DFT results

[r2SCAN] ScRh4ZnGa2 (P4/mmm): 3d orbital population per Sc atom (occupied states) = 1.8, occupied Sc 3d band centre relative to EF = -2.90 eV, 4d orbital population per Rh atom (occupied states) = 8.5, occupied Rh 4d band centre relative to EF = -2.62 eV, 3d orbital population per Zn atom (occupied states) = 10, occupied Zn 3d band centre relative to EF = -7.19 eV
[r2SCAN+U] SrLaMnFeO6 (Pmma): 3d orbital population per Fe atom (occupied states) = 5.6, occupied Fe 3d band center relative to the valence band maximum = -5.54 eV, 2p orbital population per O atom (occupied states) = 5.0, occupied O 2p band center relative to the valence band maximum = -2.68 eV
[r2SCAN] Ti3FeCu2Al3 (P-62m): 3p orbital population per Al atom (occupied states) = 2.6, occupied Al 3p band centre relative to EF = -3.12 eV
[r2SCAN+rVV10] Ba2HgAsP (Cmc21): 5p orbital population per Ba atom (occupied states) = 6.0, occupied Ba 5p band center relative to the valence band maximum = -13.20 eV, 5d orbital population per Hg atom (occupied states) = 9.9, occupied Hg 5d band center relative to the valence band maximum = -7.15 eV, 4s orbital population per As atom (occupied states) = 1.8, occupied As 4s band center relative to the valence band maximum = -9.61 eV
[r2SCAN+rVV10] C4H4F3LiO6S (P21/c): 3p orbital population per S atom (occupied states) = 1.4, occupied S 3p band center relative to the valence band maximum = -5.61 eV, 2p orbital population per F atom (occupied states) = 5.1, occupied F 2p band center relative to the valence band maximum = -5.06 eV
[r2SCAN+U] Fe3O4 (Cmcm): 3d orbital population per Fe atom (occupied states) = 5.8, occupied Fe 3d band center relative to the valence band maximum = -5.76 eV, 2p orbital population per O atom (occupied states) = 5.2, occupied O 2p band center relative to the valence band maximum = -4.10 eV
[r2SCAN] LaPtIn3 (I4mm): 5d orbital population per La atom (occupied states) = 2.0, occupied La 5d band centre relative to EF = -2.15 eV, 4f orbital population per La atom (occupied states) = 0.2, occupied La 4f band centre relative to EF = -1.45 eV, 5d orbital population per Pt atom (occupied states) = 9.0, occupied Pt 5d band centre relative to EF = -3.20 eV
[r2SCAN] BaLaAlO4 (P212121): 5p orbital population per Ba atom (occupied states) = 5.9, occupied Ba 5p band center relative to the valence band maximum = -10.52 eV, 5d orbital population per La atom (occupied states) = 1.2, occupied La 5d band center relative to the valence band maximum = -2.09 eV, 4f orbital population per La atom (occupied states) = 0.2, occupied La 4f band center relative to the valence band maximum = -1.21 eV
[r2SCAN] KBaGdMo3O12 (C2): 4f orbital population per Gd atom (occupied states) = 7.1, occupied Gd 4f band center relative to the valence band maximum = -2.33 eV, 4d orbital population per Mo atom (occupied states) = 3.4, occupied Mo 4d band center relative to the valence band maximum = -3.62 eV, 2p orbital population per O atom (occupied states) = 4.8, occupied O 2p band center relative to the valence band maximum = -1.91 eV
[r2SCAN] Fe2MnGa (Immm): 3d orbital population per Fe atom (occupied states) = 6.7, occupied Fe 3d band centre relative to EF = -2.46 eV, 3d orbital population per Mn atom (occupied states) = 5.8, occupied Mn 3d band centre relative to EF = -2.26 eV, 4s orbital population per Ga atom (occupied states) = 1.3, occupied Ga 4s band centre relative to EF = -7.43 eV
[r2SCAN] BaAuZnGe2 (I-4m2): 4s orbital population per Ge atom (occupied states) = 1.7, occupied Ge 4s band centre relative to EF = -8.47 eV, 4p orbital population per Ge atom (occupied states) = 3.5, occupied Ge 4p band centre relative to EF = -2.85 eV
[r2SCAN] SrTaF6 (R-3m): 5d orbital population per Ta atom (occupied states) = 2.4, occupied Ta 5d band center relative to the valence band maximum = -6.15 eV, 2p orbital population per F atom (occupied states) = 5.6, occupied F 2p band center relative to the valence band maximum = -7.33 eV
[r2SCAN] Pd6Cu5Bi (Cmmm): 4d orbital population per Pd atom (occupied states) = 9.4, occupied Pd 4d band centre relative to EF = -2.86 eV, 3d orbital population per Cu atom (occupied states) = 9.8, occupied Cu 3d band centre relative to EF = -2.23 eV, 6s orbital population per Bi atom (occupied states) = 1.7, occupied Bi 6s band centre relative to EF = -11.66 eV
[r2SCAN] Ba3In2PaO9 (P-3m1): 5p orbital population per Ba atom (occupied states) = 5.9, occupied Ba 5p band centre relative to EF = -10.95 eV, 5s orbital population per In atom (occupied states) = 0.5, occupied In 5s band centre relative to EF = -4.88 eV, 5p orbital population per In atom (occupied states) = 0.7, occupied In 5p band centre relative to EF = -2.98 eV
[r2SCAN+rVV10] Hg2CdTe2Se (Cmc21): 5p orbital population per Te atom (occupied states) = 4.9, occupied Te 5p band centre relative to EF = -2.26 eV, 4p orbital population per Se atom (occupied states) = 5.1, occupied Se 4p band centre relative to EF = -2.63 eV
[r2SCAN] TiNbCu2Ge4 (P4mm): 3d orbital population per Ti atom (occupied states) = 3.1, occupied Ti 3d band centre relative to EF = -1.88 eV, 4d orbital population per Nb atom (occupied states) = 4.5, occupied Nb 4d band centre relative to EF = -2.67 eV, 3d orbital population per Cu atom (occupied states) = 9.7, occupied Cu 3d band centre relative to EF = -3.56 eV
[r2SCAN] CuAu3Ge (P21/m): 4p orbital population per Ge atom (occupied states) = 2.9, occupied Ge 4p band centre relative to EF = -4.19 eV
[r2SCAN] K3NaHf2O6 (C2/m): 3p orbital population per K atom (occupied states) = 6.0, occupied K 3p band center relative to the valence band maximum = -12.14 eV, 5d orbital population per Hf atom (occupied states) = 1.7, occupied Hf 5d band center relative to the valence band maximum = -2.35 eV, 2p orbital population per O atom (occupied states) = 5.1, occupied O 2p band center relative to the valence band maximum = -1.36 eV
[r2SCAN+rVV10] LiYIn2Cl6 (P21/c): 4d orbital population per Y atom (occupied states) = 1.6, 5s orbital population per In atom (occupied states) = 2.0, occupied In 5s band center relative to the valence band maximum = -1.74 eV, 5p orbital population per In atom (occupied states) = 0.7, 3p orbital population per Cl atom (occupied states) = 5.5, occupied Cl 3p band center relative to the valence band maximum = -2.55 eV
[r2SCAN] LiHfAu (P4/nmm): 5d orbital population per Hf atom (occupied states) = 3.1, occupied Hf 5d band centre relative to EF = -2.13 eV, 5d orbital population per Au atom (occupied states) = 9.6, occupied Au 5d band centre relative to EF = -5.24 eV
[r2SCAN] Sc12MgFe6 (Im-3): 3d orbital population per Sc atom (occupied states) = 1.9, occupied Sc 3d band centre relative to EF = -1.33 eV, 3d orbital population per Fe atom (occupied states) = 6.9, occupied Fe 3d band centre relative to EF = -2.28 eV
[r2SCAN] Zr3CSbN (P-3m1): 5p orbital population per Sb atom (occupied states) = 3.5, occupied Sb 5p band centre relative to EF = -3.68 eV, 2p orbital population per N atom (occupied states) = 4.1, occupied N 2p band centre relative to EF = -5.23 eV
[r2SCAN+rVV10] C14H19N7 (P-1): 2p orbital population per C atom (occupied states) = 2.9, occupied C 2p band center relative to the valence band maximum = -5.05 eV, 1s orbital population per H atom (occupied states) = 0.7, occupied H 1s band center relative to the valence band maximum = -5.97 eV, 2p orbital population per N atom (occupied states) = 3.2, occupied N 2p band center relative to the valence band maximum = -4.38 eV
[r2SCAN] Pt2InBi2 (P21/m): 5d orbital population per Pt atom (occupied states) = 9.0, occupied Pt 5d band centre relative to EF = -3.35 eV, 5s orbital population per In atom (occupied states) = 1.3, occupied In 5s band centre relative to EF = -5.57 eV, 5p orbital population per In atom (occupied states) = 1.8, occupied In 5p band centre relative to EF = -3.60 eV
[r2SCAN] BaSc2As2O (P4/mmm): 5p orbital population per Ba atom (occupied states) = 6.0, occupied Ba 5p band centre relative to EF = -13.89 eV, 3d orbital population per Sc atom (occupied states) = 1.6, occupied Sc 3d band centre relative to EF = -3.27 eV, 4s orbital population per As atom (occupied states) = 1.7, occupied As 4s band centre relative to EF = -10.36 eV
[r2SCAN] K(H2SO4)(HSO4) (P21/c): 3p orbital population per K atom (occupied states) = 6.0, occupied K 3p band center relative to the valence band maximum = -10.36 eV, 1s orbital population per H atom (occupied states) = 0.4, occupied H 1s band center relative to the valence band maximum = -8.38 eV, 3p orbital population per S atom (occupied states) = 1.3, occupied S 3p band center relative to the valence band maximum = -6.27 eV
[r2SCAN] Au3ZnGa (P21/m): 4p orbital population per Ga atom (occupied states) = 2.4, occupied Ga 4p band centre relative to EF = -4.11 eV
[r2SCAN] La8Ni2C (C2/m): 5d orbital population per La atom (occupied states) = 2.2, occupied La 5d band centre relative to EF = -1.36 eV, 4f orbital population per La atom (occupied states) = 0.1, occupied La 4f band centre relative to EF = -1.27 eV, 3d orbital population per Ni atom (occupied states) = 8.8, occupied Ni 3d band centre relative to EF = -2.12 eV
[r2SCAN+U] GaWMoO6 (Pc): 4d orbital population per Mo atom (occupied states) = 3.7, occupied Mo 4d band center relative to the valence band maximum = -3.76 eV, 2p orbital population per O atom (occupied states) = 4.9, occupied O 2p band center relative to the valence band maximum = -4.02 eV
[r2SCAN] ScPdSn (P-62c): 5p orbital population per Sn atom (occupied states) = 3.0, occupied Sn 5p band centre relative to EF = -3.19 eV
[r2SCAN] FePdSb4 (P2/m): 5p orbital population per Sb atom (occupied states) = 3.3, occupied Sb 5p band centre relative to EF = -3.28 eV
[r2SCAN] Gd2Fe12P7 (Pm): 5d orbital population per Gd atom (occupied states) = 2.6, occupied Gd 5d band centre relative to EF = -3.64 eV, 4f orbital population per Gd atom (occupied states) = 7.1, occupied Gd 4f band centre relative to EF = -4.89 eV, 3d orbital population per Fe atom (occupied states) = 6.8, occupied Fe 3d band centre relative to EF = -2.87 eV